r²SCAN+rVV10 on rev-vdW-DF2 geometries run on bare Cu(111), ordered monolayer of the carboxylic acid C19H38O2 (R-COOH → RCOO* + ½ H2, R = octadecyl), 5.21 molecules per nm², 2 per cell (remark: not checked against measurements) finished: reaction energy per molecule relative to the uncoated surface and gas-phase molecules (negative = favorable) = -2.33 eV, substrate workfunction (WF) before SAM deposition = 4.95 eV
BEEF-vdW on rev-vdW-DF2 geometries run on Mo(110) (clean surface), ordered monolayer of the alkyne C20H38 (R-C≡CH → RCC* + ½ H2, R = octadecyl), 4.09 molecules/nm², 2 per cell (remark: not checked against measurements) finished: reaction energy per molecule relative to the uncoated surface and gas-phase molecules (negative = favorable) = -4.20 eV, substrate workfunction (WF) before SAM deposition = 4.80 eV
optB88-vdW on rev-vdW-DF2 geometries run on bare Cu2O(111), ordered monolayer of the carboxylic acid C7H6O2 (R-COOH → RCOO* + H*, R = phenyl, H* on a surface anion), 3.23 molecules per nm², 1 per cell (remark: not checked against measurements; a non-stoichiometric surface may be more stable; protons moved, so the layer isn't quite the equation's product; includes a rearrangement of the surface) finished: reaction energy per molecule relative to the uncoated surface and gas-phase molecules (negative = favorable) = -1.98 eV
r²SCAN+rVV10 on rev-vdW-DF2 geometries run on clean (-111) surface of monoclinic HfO2, ordered monolayer of the amine C4H11N (R-NH2 → RNH2*, R = butyl), 4.58 molecules/nm², 2 per cell (remark: not checked against measurements) finished: reaction energy per molecule relative to the uncoated surface and gas-phase molecules (negative = favorable) = -1.49 eV